{"formula": "Sc6AlGaO", "sg": "P42/mmc", "xc": "OFR2", "density of states within about 0.4 eV of the Fermi level [states/eV per atom]": 0.988}
{"formula": "rhombohedral Na₂LiMoO₃F₃", "sg": "R3", "xc": "DFT-HSE06", "calculated band gap [eV]": 5.6}
{"formula": "rhombohedral HgZn₃Se₂Te₂", "sg": "R3m", "xc": "MACE-MPA-0 (machine-learned potential)", "formation energy [eV/atom]": -0.5}
{"formula": "triclinic C₁₀H₁₂N₂S₄", "sg": "P1̄", "xc": "rVV10", "electron effective mass [m_e]": 1.98}
{"formula": "trigonal Ti₆CO₂", "sg": "P3̄1m", "xc": "PET-MAD-S 1.6 (machine-learned potential)", "lowest optical phonon at the zone centre (negative if imaginary) [cm⁻¹]": 163.3}
{"formula": "hexagonal NaLuTe₂", "sg": "P6₃/mmc", "xc": "DFT-r2SCAN", "bulk modulus [GPa]": 33}
{"formula": "orthorhombic GaAl₄AsSb₄", "sg": "Imm2", "xc": "mBJ", "calculated smallest direct gap [eV]": 1.234}
{"formula": "triclinic HfZr₂PtSe₈", "sg": "P1", "xc": "PET-OMat-S+D3(BJ) (machine-learned potential)", "bulk modulus [GPa]": 38}